DFT results

| compound | symmetry | case | functional | remark | result |
|---|---|---|---|---|---|
| gas-phase reaction Al(NMe2)3 + NH3 → Al(NH2)(NMe2)2 + HNMe2 | - | - | ωB97M(2)//PBE0-D3(BJ) | not checked against measurements | 298 K reaction enthalpy -1.7 kJ/mol |
| O interstitial in amorphous In-Ga-O (In:Ga = 2:1) | - | at a site where it rests at charge 0 as a peroxide ion, with O bonded to Ga at 1.88 Å, In at 2.39 Å, and O bonded to Ga at 1.90 Å, In at 2.23 Å | HISS | a learned potential made the glass; not checked against measurements, and a related check on crystals missed; a single hole may be bound too weakly; one site in one model; a lower form of another sort isn't counted | effective correlation energy U_eff -1.49 eV |
| free pair of neutral helium and osmium atoms | - | lowest electronic state found, relative to the separate atoms | scalar-relativistic r2SCAN | not checked against measurements; lacks spin-orbit coupling, which matters here | interaction potential at an internuclear distance of 1.2 Å 6.355 eV; interaction potential at an internuclear distance of 1.3 Å 4.030 eV; interaction potential at an internuclear distance of 1.4 Å 2.701 eV; interaction potential at an internuclear distance of 1.5 Å 2.003 eV; interaction potential at an internuclear distance of 1.6 Å 1.653 eV; interaction potential at an internuclear distance of 1.8 Å 0.977 eV |
| the reaction SiH4* → SiH3* + H* on Rh(111) precovered with 4.0 Cl per nm² | - | 1.01 nm² cell | harmonic transition-state theory on rev-vdW-DF2 | this method missed its lab check on clean surfaces' barriers; an adsorbed state may be short-lived; no saddle was found on the path; further bonds break past the saddle | base-10 logarithm of the per-site reverse rate constant in s⁻¹ at 300 °C and unit coverages -1.8 |
| gas-phase dissociative electron attachment e⁻ + SbCl2(SMe) → SbCl(SMe)⁻ + Cl | - | - | PBE0-D3(BJ)//ωB97X-D3(BJ) | not checked against measurements | reaction threshold energy from thermochemistry at 0 K 1.58 eV |
| gas-phase bond fission of ScFCl2 yielding ScCl2 + F | - | - | ωB97M-V//ωB97X-D3(BJ) | not checked against measurements; unsure, as CCSD(T) disagrees | bond dissociation energy at 0 K 6.68 eV |
| gaseous C6F5 | - | name: pentafluorophenyl radical | B2GP-PLYP-D3(BJ)//ωB97X-D3(BJ) | not checked against measurements | ionisation energy (vertical) 10.06 eV; electron affinity at the fixed neutral geometry 2.86 eV; vertical electron detachment energy of the anion 3.57 eV |
| amorphous HfO2 with 6.7 OH per nm² | - | reaction O-[C6H11]* + Hf(NMe2)4 → O-Hf(NMe2)3* + [C6H11]NMe2 (Hf(NMe2)4 = tetrakis(dimethylamido)hafnium) at a full inhibitor layer of 3-hexyne (bound by hexyne + H* → C6H11*; 2.5 per nm²), 1.19 nm² cell | ωB97M-V//r2SCAN+rVV10 | not checked against measurements; one patch of a glass that a learned potential made; the separated products may be too high | reaction energy between isolated reactants and isolated products -0.54 eV |
| gas-phase DI channel e⁻ + CrBr3 → 2e⁻ + CrBr2⁺ + Br | - | - | r2SCAN-D4//ωB97X-D3(BJ) | not checked against measurements | reaction threshold energy from thermochemistry at 0 K 11.69 eV |
| amorphous ternary oxide containing indium and zinc in a mole ratio of 1 to 3 | - | Zn atom (bonded to 4 O; 3.66 Å from the defect) at an O vacancy holding two H (charge 0; as two H on metals; the missing O was bonded to 3 In and 1 Zn; nearest metals In at 2.1 Å, Zn at 2.1 Å, In at 2.2 Å, In at 2.6 Å and Zn at 2.9 Å) | r2SCAN | such values missed their lab check; a learned potential made the glass | ⁶⁷Zn quadrupole coupling C_Q (eQV_zz/h) -24.4 MHz; EFG tensor asymmetry 0.57 |
| gas-phase reaction AlCl3(OH2) → AlCl3 + H2O | - | - | PBE0-D3(BJ) | this method missed its lab check | ΔH_diss(298 K) of the bond 110.1 kJ/mol; ΔS of reaction at T = 298 K and p = 1 bar 127 J/(mol K) |
| 4H-SiC | - | Si-site Gd (Gd_Si), 4H polytype, quasi-cubic (k) Si site, charge -1 | PBEsol (partly with r2SCAN force constants) + T-matrix | not checked against measurements; the defect's scattering is probably a little low; a weak resonance can come from the cell's size; from a small supercell, whose images affect the defect strongly | resonance frequency for phonon scattering 2.9 THz |
| intermediate of the gas-phase ligand exchange Ni(CH2CHCH2)Cp + AlI3 → NiCpI + Al(CH2CHCH2)I2 | - | singlet, with both the old and the new bonds | ωB97X-D3(BJ) | - | Ni-C bond length (bond that breaks during the reaction) 2.05 angstrom; Ni-C Mayer bond order (bond broken by the reaction) 1.11; Al-I bond length (bond that breaks during the reaction) 2.60 angstrom; Al-I Mayer bond order (bond broken by the reaction) 0.66; distance between the Ni and I atoms that become bonded in the reaction 2.50 angstrom; Ni-I Mayer bond order (bond formed by the reaction) 0.74 |
| amorphous In-Ga-Zn-O (In:Ga:Zn = 2:1:2) | - | O atom (neighbours Ga at 1.90 Å (which has 5 O), Ga at 1.92 Å (4 O), Zn at 2.11 Å (4 O), Zn at 2.22 Å (5 O); H at 2.15 Å; 2.15 Å from the defect) at interstitial H (charge 0; as H on metal; nearest metals Zn at 1.7 Å, Ga at 2.0 Å, In at 2.9 Å, In at 3.0 Å and Ga at 3.2 Å) | r2SCAN | a learned potential made the glass; the structure isn't a minimum in HSE06; this form is never the stable one in HSE06 | Ns↑ − Ns↓ in the atom's PAW sphere 0.004 electrons; spin-up minus spin-down p occupancy of the atom's PAW sphere 0.119 electrons |
| amorphous In-Ga-Zn-O (In:Ga:Zn = 1:1:4) | - | Ga atom (bonded to 4 O; 3.14 Å from the defect) at an O vacancy holding one H (charge -1; as H on metal; the missing O was bonded to 2 Ga and 1 Zn; nearest metals Ga at 1.8 Å, Zn at 1.9 Å, Ga at 2.7 Å, Ga at 3.1 Å and Ga at 3.4 Å) | HSE06 on r2SCAN geometries | such values missed their lab check; a learned potential made the glass; it may ionize in a larger cell; metals trap two of the electrons, and in HSE06 such forms are almost never as stable as charge +1 | ⁷¹Ga NMR quadrupolar coupling parameter C_Q -9.8 MHz |
| Mg-substituted wurtzite BeO (41.7% cation-site substitution) | - | stress-free, one quasi-random Be28Mg20O48 cell | HSE06 | not checked against measurements | lattice constant a 2.980 angstrom; c-axis length 4.571 angstrom |
| diamond cubic Si | Fd-3m | interstitial Hf, net spin 2 μB at charge +2 and 3 μB at charge +1 | DD-r2SCAN | the spin is unsure | ΔQ (+2/+1) 0.97 amu^½ Å; largest shift in atomic position between the relaxed +2 and +1 charge states 0.06 angstrom |
| amorphous AlN | - | reaction Al-N + HBr → Al-Br + H-N of one molecule with one Al-N bond, at one 1.9 Å bond picked as typical, with the attacked Al bonded to 4 N, and the leaving N to 4 Al at angles of 112°, 116° and 121° to the bond | PBE0-D3(BJ) on r2SCAN+rVV10 geometries | a learned potential made the glass; the molecule falls apart with no barrier; the attacked bond doesn't fully break | calculated product-state energy gap of the cell at the Gamma point 3.66 eV |
| gas-phase reaction CH2CHNCH2 → CH2NH + C2H2 | - | - | RPBE//PBE0-D3(BJ) | not checked against measurements | ΔHr(T = 298 K) 150.8 kJ/mol |
| amorphous ternary oxide containing indium and gallium in a mole ratio of 1 to 1 | - | Ga atom (neighbours O at 1.80, 1.86 and 1.89 Å; H at 1.62 Å; nearest metal Ga at 2.83 Å; 1.62 Å from the defect) at an O vacancy holding one H (charge -1; as H on metal; the missing O was bonded to 1 In and 2 Ga; nearest metals Ga at 1.9 Å, Ga at 2.0 Å, In at 2.2 Å, In at 3.1 Å and Ga at 3.2 Å) | LAK on r2SCAN geometries | such values missed their lab check; a learned potential made the glass; it may ionize in a larger cell; metals trap two of the electrons, and in HSE06 such forms are almost never as stable as charge +1 | ⁷¹Ga NMR quadrupolar coupling parameter C_Q -20.5 MHz; EFG tensor asymmetry 0.71 |
| α-cristobalite SiO2(101) surface with 4.9 single silanols/nm² | - | etch step (*O)3SiH + HF(g) → (*O)3SiF + H2(g) (HF replacing H), 1.63 nm² cell | r2SCAN+rVV10 | - | new Si-F bond length in the product 1.58 angstrom |
| reaction MoOCl4* + H* → MoOCl3* + HCl* on Si-terminated tetragonal MoSi2(112) | - | - | rev-vdW-DF2 | the surface itself rearranges; further bonds break past the saddle | length of the breaking Mo-Cl bond in the transition state 4.10 angstrom; TS Cl···H distance (bond formation) 1.51 angstrom; rigid-slab imaginary frequency at the first-order saddle point, given as a positive number 795 cm⁻¹; Bader charge on the adsorbate in the transition state (net) -1.12 e; zero-point energy correction to the forward activation energy -0.12 eV |
| gas-phase dissociation AlCpCl → AlCl + Cp | - | - | r2SCAN-D4//ωB97X-D3(BJ) | not checked against measurements | bond dissociation energy at 0 K 1.83 eV |
| OH⁻ pathway for Si–O cleavage of the SiO_xN_y model cluster Si(NH2)3-OSiH3 in water | - | 3 further explicit waters, etchant at 1 mol/L, associative path | r2SCAN-D4/SMD//B3LYP-D4 | this method missed its lab check; the change with temperature is unreliable | log₁₀(k_TST/s⁻¹) per bond (80 °C, [etchant] = 1 M) 2.2 |
| amorphous In-Ga-Zn-O (In:Ga:Zn = 3:1:2) | - | O atom (bonded to 3 In and 1 Ga at 1.93 to 2.58 Å), defect-free, quenched sample 6 | LAK on r2SCAN geometries | such values missed their lab check; a learned potential made the glass; the sign means little, as η is near 1 | NQCC C_Q for ¹⁷O -2.47 MHz |
| tetragonal (P42/nmc) HfO2 with uncompensated vacancies on 3.12% of the O sites | - | clamped to the polar phase's (111) plane at -2% biaxial strain, in its own lowest orientation, Hf32O62 cell | LDA | the same calculation in r2SCAN+rVV10 missed its lab check; the tetragonal cell is distorted, and is tetragonal only on average | one third of the trace of the static dielectric tensor at fixed strain 22.3; static permittivity normal to the film at fixed strain, with its fourfold axis at about 55° to the film's normal 19.2; smallest principal component of the clamped static dielectric tensor 16.6; intermediate principal static dielectric constant at constant strain 21.8; largest principal static dielectric constant at fixed strain 28.6 |
| Cu | Fm-3m | substrate-free layer, 1.39 nm thick, parallel to the (110) plane, 11 atomic layers, 300 K, current along [001] | RPBE on rescaled r2SCAN geometries | not checked against measurements | Sharvin conductance per width GSh/W at a Fermi-level offset of -0.2 eV 16.8 G₀/nm; Sharvin conductance per width GSh/W at a Fermi-level offset of -0.1 eV 16.9 G₀/nm; Sharvin conductance per width GSh/W at a Fermi-level offset of +0.1 eV 17.0 G₀/nm; Sharvin conductance per width GSh/W at a Fermi-level offset of +0.2 eV 17.7 G₀/nm |
| wurtzite GaN with B on 20.8% of the cation sites | - | stress-free, one quasi-random Ga38B10N48 cell | PBEsol | not checked against measurements | lattice constant a 3.044 angstrom; c-axis length 5.032 angstrom |
| Ca-Sn co-doped wurtzite AlN with 8.33% Ca and 8.33% Sn on the cation sites | - | stress-free, one quasi-random Al40Ca4Sn4N48 cell | LDA | not checked against measurements | lattice constant a 3.172 angstrom; c-axis length 5.055 angstrom |
| SiHOC(CH3)(CHC(CH3)(O))* → acac* + SiH* on Ru(10-11) | - | acac: acetylacetonate | optB88-vdW//rev-vdW-DF2 | the same calculation in rev-vdW-DF2 missed its lab check | Ea from the adsorbed reactant 0.39 eV |
| amorphous InGaZnO4 with 6.9 OH per nm² | - | reaction HfCl4 → HfCl3* + Cl* at a full inhibitor layer of butanethiol (bound by BuSH + OH* → C4H9S* + H2O; 5.2 per nm²), less one molecule per cell,, 1.16 nm² cell, gas at 10 Pa | transition-state theory on rev-vdW-DF2//r2SCAN+rVV10 | not checked against measurements; from a constrained structure, not a true saddle; one patch of a glass that a learned potential made; the slab has a lower form; the top may be a constrained point on the way into the layer; with estimated vibrations | activation energy of the reaction from the adsorbed state, from the local Arrhenius slope at 250 °C 0.63 eV; log10 of the rate constant from the adsorbed state in s⁻¹ at 250 °C 8.6; log10 of the backward rate constant (s⁻¹) at 250 °C -1.4; log10 of the reaction probability per impingement at T = 250 °C -4.2 |
| beta-Si3N4 | - | interstitial H atom (H_i), charge -1, no free-carrier scattering, 1e20 defects/cm³ | PBEsol (partly with r2SCAN force constants) + T-matrix and Boltzmann transport | the same calculation in r2SCAN missed its lab check on dopants that give free carriers; the defect's scattering is probably a little low; this method makes the pure crystal's conductivity far too high | average inverse phonon lifetime due to defects at 2 THz 0.45 ns⁻¹; average inverse phonon lifetime due to defects at 3 THz 3.6 ns⁻¹; average inverse phonon lifetime due to defects at 4 THz 5.7 ns⁻¹; average inverse phonon lifetime due to defects at 6 THz 40 ns⁻¹; average inverse phonon lifetime due to defects at 8 THz 75 ns⁻¹; average inverse phonon lifetime due to defects at 12 THz 76 ns⁻¹ |